Computed values

At the HSE06 level, an N-vacancy–2H complex near the interface of a Si3N4 overlayer on the polar GaN faces (Ga-face GaN(0001)/Si3N4, interface no. 1, 1.4 Å on the GaN side) (remark: one site in one model; a metastable level; the passivant doesn't stay bonded at the defect; its depth differs with its charge; this method missed its lab check) shows a thermodynamic charge-state transition energy (+3/+2) from the valence band top of GaN of 2.15 eV and a thermodynamic charge-state transition energy (+2/+1) from the valence band top of GaN of 1.83 eV.